Computed values

r²SCAN predicts that Pt2Ge in P4/nmm has a calculated band gap E_g of 0.00 eV.